{"formula": "RbFe3P3O8F6", "sg": "C2/c", "xc": "HSE06", "largest sphere-integrated Fe moment magnitude [μB]": 3.46}
{"formula": "TiTaRhAu", "sg": "P4mm", "xc": "r²SCAN", "Ti 3d partial density of states at the Fermi level per eV per Ti atom": 0.68, "Ta 5d partial density of states at the Fermi level per eV per Ta atom": 0.34, "Rh 4d partial density of states at the Fermi level per eV per Rh atom": 0.43, "Au 5d partial density of states at the Fermi level per eV per Au atom": 0.057}
{"formula": "Zr3Ni8In", "sg": "R3m", "xc": "r²SCAN", "g(EF) [per eV per atom]": 0.69}
{"formula": "KHg6", "sg": "Pnma", "xc": "r²SCAN", "Vzz(K) [×10²¹ V/m²]": 0.62, "ηQ(K)": 0.28, "K quadrupolar coupling constant CQ (absolute value) [MHz]": 0.900, "highest pure quadrupole resonance frequency of potassium [MHz]": 0.456}
{"formula": "TiRh2Al8", "sg": "Immm", "xc": "r²SCAN", "mean imaginary part of the interband dielectric function from 800 to 2500 nm": 27}
{"formula": "LiBF4", "sg": "P3121", "xc": "r²SCAN", "average net Bader charge per Li atom [e]": 0.92, "average net Bader charge per B atom [e]": 2.52, "average net Bader charge per F atom [e]": -0.86}
{"formula": "La4RhGe3", "sg": "Pmm2", "xc": "r²SCAN", "dNN(Rh–Ge) [Å]": 2.66, "shortest Ge–Ge distance [Å]": 2.71, "dNN(La–Rh) [Å]": 2.78, "dNN(La–Ge) [Å]": 3.10}
{"formula": "YNiRh2", "sg": "R-3m", "xc": "r²SCAN", "CIE L*": 84, "CIELAB a*": 4, "b*": 4, "chroma in the CIE L*a*b* colour space": 5}
{"formula": "NdBN2", "sg": "R-3c", "xc": "r²SCAN", "dNN(B–N) [Å]": 1.47, "dNN(Nd–N) [Å]": 2.51}
{"formula": "Cu2CoF6", "sg": "C2/m", "xc": "r2SCAN+U", "ratio of bulk to shear moduli (K/G)": 2.92, "longitudinal speed of sound [km/s]": 4.63, "vt [km/s]": 2.25, "Debye-averaged speed of sound [km/s]": 2.52, "TD [K]": 327, "theoretical minimum κL [W/(m·K)]": 0.96}
{"formula": "Pu3Au4Zn2", "sg": "C2/m", "xc": "r²SCAN", "n(Zn 3d) per atom summed over filled states": 9.9, "occupied Zn 3d band centre relative to EF [eV]": -7.50}
{"formula": "orthorhombic NaClO4", "sg": "Cmcm", "xc": "r2SCAN shifted to the HSE06 gap", "threshold energy for direct absorption of 1 per micrometer [eV]": 9.14, "calculated optical absorption onset relative to Eg [eV]": 1.25, "threshold energy for direct absorption of 10 per micrometer [eV]": 9.32, "589 nm absorption coefficient due to k-conserving transitions [per μm]": 0.00, "ideal solar cell efficiency for a 0.5 μm thick absorber with direct absorption only [%]": 0.0}